| Formula | Symmetry | Case | Theory | Remark | Result |
|---|---|---|---|---|---|
| 10H-zinc(II) sulfide | - | +0.75% shear deformation between [11-20] and [1-100] | PET-OMAD-S (machine-learned potential) | - | E_strain 0.114 meV/atom; σ_shear 0.255 GPa |
| Ni2Si | Pnma | -1.5% biaxial strain in the (100) plane | PET-MAD-S 1.6 (machine-learned potential) | - | E_strain 5.308 meV/atom; mean biaxial stress (tension positive) -5.388 GPa |
| Cu2HgSnSSe3 | Cm | -1% uniaxial strain along [001] | r2SCAN | - | E_strain 0.485 meV/atom; axial stress under uniaxial loading (tensile positive) -0.601 GPa |
| tin(IV) oxide | Fd-3m | uniaxial strain ∥ [110]: -3.6% | r2SCAN | - | E_strain 10.33 meV/atom; axial stress under uniaxial loading (tensile positive) -5.993 GPa |
| In3Ga3NP4As | P1 | ε_biax = -1.5% in the (010) plane | r2SCAN+D4 | - | E_strain 4.823 meV/atom; mean biaxial stress (tension positive) -2.458 GPa |
| strontium zirconium oxide | Pnma | ε_biax = +3% in the (100) plane | r2SCAN | - | E_strain 21.95 meV/atom; mean biaxial stress (tension positive) 8.010 GPa |
| MgTiAg4 | Cmmm | -0.75% uniaxial strain along [100] | EAM (force field) | doubtful: it relaxed to a cell whose proportions differ from the given one's by over 8% | E_strain 0.182 meV/atom; axial stress under uniaxial loading (tensile positive) -0.410 GPa |
| RuAl2 | I4/mmm | +0.75% biaxial strain in the (100) plane | SG4 | - | E_strain 1.521 meV/atom; mean biaxial stress (tension positive) 2.452 GPa |